Simulation summary

Crystal & Space group & Functional & Remark & ΔE relative to the P$\bar{4}$21m configuration [meV atom⁻¹] \\
\hline
GeSiO4 & Immm & GGA-PBE & doubtful: it includes the strain energy of another functional's geometry & 2.369 \\